{"formula": "rock-salt GaTe", "sg": "Fm-3m", "case": "+6.75% shear strain between [001] and [110]", "xc": "PET-MAD-S 1.6 (machine-learned potential)", "energy relative to the unstrained cell [meV/atom]": 9.145, "shear stress [GPa]": 1.706}
{"formula": "B2NP", "sg": "#156", "case": "+1% isotropic strain within the (10-10) plane", "xc": "DFT (LDA)", "energy relative to the unstrained cell [meV/atom]": 3.072, "mean in-plane stress, positive in tension [GPa]": 6.040}
{"formula": "Ga5AlP4Sb2", "sg": "#25", "case": "-0.75% isotropic strain within the (001) plane", "xc": "DFT-r2SCAN", "energy relative to the unstrained cell [meV/atom]": 1.029, "mean in-plane stress, positive in tension [GPa]": -0.969}
{"formula": "CoSb2-type IrN2", "case": "[100] axis strained by +1.5%, remaining dimensions unchanged", "xc": "PET-OMat-S (machine-learned potential)", "energy relative to the unstrained cell [meV/atom]": 4.639, "uniaxial stress, positive in tension [GPa]": 10.35}
{"formula": "TaRh2", "sg": "#63", "case": "-1.2% isotropic strain within the (010) plane", "xc": "SevenNet-l3i5 (machine-learned potential)", "energy relative to the unstrained cell [meV/atom]": 3.607, "mean in-plane stress, positive in tension [GPa]": -3.215}
{"formula": "ZnSe", "case": "shear strain of +3.6% between the [110] and [001] directions", "xc": "DFT-PBEsol", "energy relative to the unstrained cell [meV/atom]": 3.589, "shear stress [GPa]": 1.426}
{"formula": "MgZn2O3", "sg": "#156", "case": "+4.5% isotropic strain within the (0001) plane", "xc": "DFT-PBEsol", "energy relative to the unstrained cell [meV/atom]": 33.86, "mean in-plane stress, positive in tension [GPa]": 10.37}
{"formula": "Mg2OS", "sg": "Pmmn", "case": "+1.6% biaxial strain in the (001) plane, other dimensions held", "xc": "DFT-PBEsol", "energy relative to the unstrained cell [meV/atom]": 4.496, "mean in-plane stress, positive in tension [GPa]": 3.542}
{"formula": "BaAu2SiTe3Se", "sg": "#1", "case": "[100] axis strained by +1.6%, remaining dimensions unchanged", "xc": "DFT-r2SCAN", "energy relative to the unstrained cell [meV/atom]": 0.916, "uniaxial stress, positive in tension [GPa]": 0.558}
{"formula": "CsRbAgSb", "sg": "Ama2", "case": "+3% biaxial strain in the (001) plane", "xc": "DFT-r2SCAN", "energy relative to the unstrained cell [meV/atom]": 7.754, "mean in-plane stress, positive in tension [GPa]": 0.975}
{"formula": "CsCl-type TiCo", "case": "+3% isotropic strain within the (110) plane", "xc": "PET-OMat-S (machine-learned potential)", "energy relative to the unstrained cell [meV/atom]": 17.12, "mean in-plane stress, positive in tension [GPa]": 6.624}
{"formula": "Na2Ga2OSe3", "sg": "#5", "case": "[010] axis strained by +1%, remaining dimensions unchanged", "xc": "DFT-r2SCAN", "energy relative to the unstrained cell [meV/atom]": 0.485, "uniaxial stress, positive in tension [GPa]": 0.681}
{"formula": "InGa3Sb3As", "sg": "#25", "case": "uniaxial strain ε = +1.5% along [100]", "xc": "DFT-PBEsol", "energy relative to the unstrained cell [meV/atom]": 1.427, "uniaxial stress, positive in tension [GPa]": 1.017}
{"formula": "β1-Cu3Al", "sg": "#225", "case": "uniaxial strain ε = -1.5% along [111]", "xc": "EAM (force field)", "energy relative to the unstrained cell [meV/atom]": 2.502, "uniaxial stress, positive in tension [GPa]": -5.161}
{"formula": "ZrSi2CGe2", "sg": "#44", "case": "+1.5% isotropic strain within the (100) plane", "xc": "DFT-r2SCAN", "remark": "doubtful", "energy relative to the unstrained cell [meV/atom]": 4.777}
{"formula": "BaCF", "sg": "C2/m", "case": "-1.2% biaxial strain in the (001) plane", "xc": "BEEF-vdW", "energy relative to the unstrained cell [meV/atom]": 1.649, "mean in-plane stress, positive in tension [GPa]": -0.871}
{"formula": "KCoO2", "sg": "#129", "case": "+2% isotropic strain within the (001) plane", "xc": "PET-OMat-S (machine-learned potential)", "remark": "not the ground state", "energy relative to the unstrained cell [meV/atom]": 6.271, "mean in-plane stress, positive in tension [GPa]": 3.370}
{"formula": "Be2SSe", "sg": "#115", "case": "-1% isotropic strain within the (100) plane", "xc": "DFT-PBEsol", "energy relative to the unstrained cell [meV/atom]": 2.156, "mean in-plane stress, positive in tension [GPa]": -2.020}
{"formula": "3R-MoSe2", "case": "uniaxial strain ε = -0.75% along [11-20]", "xc": "rev-vdW-DF2", "energy relative to the unstrained cell [meV/atom]": 0.646, "uniaxial stress, positive in tension [GPa]": -1.258}
{"formula": "Sr4Ti3O10", "sg": "I4/mmm", "case": "+1% biaxial strain in the (001) plane, other dimensions held", "xc": "r²SCAN+D3(BJ)", "energy relative to the unstrained cell [meV/atom]": 3.067, "mean in-plane stress, positive in tension [GPa]": 3.826}
{"formula": "alpha-PbO", "sg": "P4/nmm", "case": "+3% uniaxial strain along [001], other dimensions held", "xc": "r²SCAN+rVV10", "remark": "doubtful: the pseudopotential, basis or grid may have caused an error", "energy relative to the unstrained cell [meV/atom]": 0.554, "uniaxial stress, positive in tension [GPa]": 0.617}
{"formula": "ScIn2AlN4", "sg": "#65", "case": "uniaxial strain ε = -1% along [001]", "xc": "DFT (LDA)", "energy relative to the unstrained cell [meV/atom]": 1.261, "uniaxial stress, positive in tension [GPa]": -3.514}
{"formula": "AlBP2", "sg": "P-4m2", "case": "-1.5% uniaxial strain along [110]", "xc": "DFT-PBEsol", "energy relative to the unstrained cell [meV/atom]": 1.427, "uniaxial stress, positive in tension [GPa]": -1.819}
{"formula": "Cu2Ga2SeTe3", "sg": "C2", "case": "-3.6% biaxial strain in the (001) plane, other dimensions held", "xc": "r²SCAN+SOC", "energy relative to the unstrained cell [meV/atom]": 30.64, "mean in-plane stress, positive in tension [GPa]": -5.697}